Simulation summary

formula	symmetry	case	functional	remark	result
a single Ir adatom on W(110) under 3% of biaxial tension	-	-	transition-state theory on RPBE with r2SCAN+rVV10's prefactor	not checked against measurements	Γ_hop per path in the easiest direction at 25 °C 0.051 s⁻¹; Γ_hop per path in the easiest direction at 100 °C 23 s⁻¹; Γ_hop per path in the easiest direction at 250 °C 23000 s⁻¹; Γ_hop per path in the easiest direction at 400 °C 1.1e+06 s⁻¹
Nb	-	averaged over orientations, single crystal with fully diffuse surfaces	r2SCAN + spin-orbit coupling + a Boltzmann size-effect model	the phonons aren't converged	resistivity at 295 K for a film thickness of 5 nm 23.5 micro-ohm cm; resistivity at 295 K for a film thickness of 10 nm 21.4 micro-ohm cm; resistivity at 295 K for a film thickness of 20 nm 20.4 micro-ohm cm; resistivity at 295 K for a film thickness of 50 nm 19.9 micro-ohm cm
an isolated pair of neutral S and Sb atoms	-	lowest electronic state found, relative to the separate atoms	scalar-relativistic LDA	not checked against measurements	interatomic potential energy U(r) at r = 0.6 Å 878.3 eV; interatomic potential energy U(r) at r = 0.7 Å 524.8 eV; interatomic potential energy U(r) at r = 0.8 Å 318.4 eV; interatomic potential energy U(r) at r = 0.9 Å 200.8 eV; interatomic potential energy U(r) at r = 1 Å 131.1 eV; interatomic potential energy U(r) at r = 1.1 Å 87.27 eV
Ru(0001) at a terrace loading of 4.0 Cl/nm²	-	etch step *RuO + *Cl → RuOCl(g) (the Ru is an adatom, and takes Cl from the terrace), 1.01 nm² cell	transition-state theory on RPBE//r2SCAN+rVV10	not checked against measurements; a higher saddle may lie on the way; the products lie above the transition state	decimal logarithm of the rate constant for surmounting the barrier (s⁻¹) at T = 25 °C 5.8; decimal logarithm of the rate constant for surmounting the barrier (s⁻¹) at T = 250 °C 8.8; decimal logarithm of the rate constant for surmounting the barrier (s⁻¹) at T = 600 °C 10.3
CH3N(CH3)CHC(CH3)(O)O adsorbed on Cu(111)	-	-	rev-vdW-DF2	-	shortest interfacial O–Cu bond, adsorbate O to surface Cu 2.00 angstrom; longest C-N bond length in the adsorbate 1.46 angstrom; maximum C-C bond length within the adsorbate 1.54 angstrom; d(C–O) in the adsorbate 1.41 angstrom
bare C54-TiSi2(001)	-	Ga atom (in C4H10Ga; bonded to 2 C, and to 2 Si and 2 Ti of the surface) of reacted GaEt3 (split into C4H10Ga (on Si and Ti) and C2H5 (on Si and Ti)), coverage 0.64 per nm²	r2SCAN on r2SCAN+rVV10 geometries	the thin slab distorts; the surface is metastable, as it has a lower form; other products may be lower	net Bader charge of the gallium atom in the ground state 0.57 e; net Bader charge of the core-ionized gallium atom, core-hole charge included 0.40 e; screening electrons gained by the adsorbate with the core hole (Bader count, which overstates charge transfer) 1.07
amorphous SiO2 with 2.1 OSiMe3 and 2.1 OH per nm²	-	surface C atom (bonded to 3 H and Si; 0.3 Å below the surface's top heavy atom; one of 9 alike)	r2SCAN+rVV10	one small patch, and a learned potential made the glass; the surface is metastable, as it has a lower form	d(C–H) 1.09 angstrom; d(C–Si) 1.86 angstrom
wurtzite AlN with 33.3% Lu on the cation sublattice	-	(0001) film at 0% biaxial strain, one quasi-random Al32Lu16N48 cell	HSE06 on r2SCAN+rVV10 geometries	this method missed its lab check	calculated E_gap (counting any defect levels) 4.29 eV
vacuum-separated ZrO2 (010) slab containing 7 cation planes and constructed from the non-centrosymmetric orthorhombic structure (space group Pca2_1)	-	polar axis c, bare	one-shot HSE06 on r2SCAN+rVV10 orbitals and geometries	not checked against measurements; the k-mesh can miss a band edge	ionization potential (IP) at the face with the higher vacuum level 8.12 eV; lower of the two faces' vacuum levels minus the valence band edge energy 7.99 eV; electron affinity (E_vac − EC), higher-E_vac face 3.08 eV; EA (lower-vacuum-level face) 2.95 eV; calculated E_gap (counting any surface states) 5.03 eV
TaN	P-6m2	-	RPBE on rescaled r2SCAN geometries	not checked against measurements	bulk Sharvin conductance per unit area in the [11-20] direction at room temperature 0.0413 ×10¹⁵ S/m²
V_WV_Se vacancy complex on adjacent sites in freestanding monolayer 2H-WSe2	-	-	r2SCAN+rVV10	such values missed their lab check	trap level Et − Ev (−1/−2) 1.84 eV; trap depth Ec − Et (−1/−2) -0.14 eV; (-1/-2) transition level referenced to vacuum -3.50 eV
isolated system of one neutral neon atom and one neutral aluminum atom	-	lowest electronic state found, relative to the separate atoms	scalar-relativistic PBE0	not checked against measurements	interatomic potential energy U(r) at r = 1.5 Å 3.435 eV; interatomic potential energy U(r) at r = 1.6 Å 2.438 eV; interatomic potential energy U(r) at r = 1.8 Å 1.314 eV; interatomic potential energy U(r) at r = 2 Å 0.737 eV; interatomic potential energy U(r) at r = 2.2 Å 0.411 eV; interatomic potential energy U(r) at r = 2.4 Å 0.221 eV